First-principles data

MgCdSi (Pm, no. 6) / r2SCAN / density: 4.32 g/cm³ / energy above competing phases: 75 meV/atom / cohesive energy: 2.51 eV/atom / states at Fermi level: 0.15 per eV per atom
Sc4Fe7Si (P-3m1, no. 164) / r2SCAN / density: 5.67 g/cm³ / energy above competing phases: 14 meV/atom / cohesive energy: 4.74 eV/atom / states at Fermi level: 0.51 per eV per atom
Zn3Sb2P4 (Pc, no. 7) / r2SCAN+rVV10 / density: 4.57 g/cm³ / energy above competing phases: 59 meV/atom / cohesive energy: 2.93 eV/atom
Ca2C2Te (C2/m, no. 12) / r2SCAN / density: 3.43 g/cm³ / energy above competing phases: 85 meV/atom / cohesive energy: 5.16 eV/atom
YMo2N5 (C2, no. 5) / r2SCAN+rVV10 / density: 6.79 g/cm³ / energy above competing phases: -81 meV/atom / cohesive energy: 6.03 eV/atom
NiIn4C2 (P-3, no. 147), spin-restricted / r2SCAN / density: 6.70 g/cm³ / cohesive energy: 4.25 eV/atom / states at Fermi level: 0.314 per eV per atom
rock-salt SrSe (Fm-3m) / r2SCAN / density: 4.48 g/cm³ / energy above competing phases: -511 meV/atom / cohesive energy: 4.54 eV/atom [measured: density 4.54 g/cm³, cohesive energy 776 kJ/mol (heats of formation)]
Cs4MnFe3O8 (P-4, no. 81) / HSE06 / density: 5.00 g/cm³ / energy above competing phases: 44 meV/atom
HfCuSi (Pnma, no. 62) / r2SCAN / density: 9.98 g/cm³ / energy above competing phases: -37 meV/atom / cohesive energy: 5.61 eV/atom / states at Fermi level: 0.39 per eV per atom
Pt4Ge (P4/mbm) / PBEsol / density: 18.88 g/cm³ / states at Fermi level: 0.78 per eV per atom
Mg7VO8 (Pmmm) / r2SCAN+U / density: 3.85 g/cm³ / energy above competing phases: 3 meV/atom
Cu2NbO3 (P1, no. 1) / r2SCAN / density: 5.62 g/cm³ / energy above competing phases: 38 meV/atom / cohesive energy: 5.57 eV/atom / states at Fermi level: 0.05 per eV per atom